Simulation summary

We ran HSE on Pb(Sn) in Sc₃BSn (R3̄m) (1 out of 7) and found that its computed HOMO-LUMO energy gap ΔEHL is 0.000 eV. We ran HSE on In(Sn) (site 2 of 2) in TaSnO₃ (C2) (1 out of 6) and found that its computed HOMO-LUMO energy gap ΔEHL is 0.000 eV. When Cl substituting for Se (site 1 of 2) in Cu3PSSe3 (Cm) (1 in 12) is calculated with GGA-PBEsol, the computed HOMO-LUMO energy gap ΔEHL is 0.000 eV. We ran optPBE-vdW on In₅P₂Sb₃ (Cm) and found that its computed HOMO-LUMO energy gap ΔEHL is 0.000 eV. We ran DD-r2SCANH on Pb(Na) in Na₂KCsTe₂ (C2/m) (1 out of 8) and found that its computed HOMO-LUMO energy gap ΔEHL is 2.156 eV, its total spin magnetic moment of the cell is 1 Bohr magnetons and its maximum local spin moment is 0.294 Bohr magnetons. When Fe(Ge) in Zr₃GeO₈ (I4̄2m) (1 out of 4) is calculated with GGA-PBEsol, the computed HOMO-LUMO energy gap ΔEHL is 0.814 eV. We ran HLE17 on a two-dimensional crystal of CuC₃NH₄I and found that its computed HOMO-LUMO energy gap ΔEHL is 1.142 eV. When Zn substituting for Mg in CaMgP (I4/mmm) (1 in 10) is calculated with DFT-LDA, the computed HOMO-LUMO energy gap ΔEHL is 0.000 eV. When Al(Zn) in SnZnCu₂O₄ (C2/m) (1 out of 4) is calculated with GGA-PBEsol, the computed HOMO-LUMO energy gap ΔEHL is 0.000 eV. When Zn(W) in barium tungstate (C2/c) (1 out of 4) is calculated with BLYP, the computed HOMO-LUMO energy gap ΔEHL is 0.409 eV. When neutral Al(Ga) (site 2 of 7) in AlGa₇AsSb₇ (R3m) (supercell size: 48 atoms) is calculated with HSE, the computed HOMO-LUMO energy gap ΔEHL is 0.068 eV. When Sn(Ga) (site 8 of 8) in Ga₄As₃Sb (P1) (1 out of 16) is calculated with HSE, the computed HOMO-LUMO energy gap ΔEHL is 0.000 eV.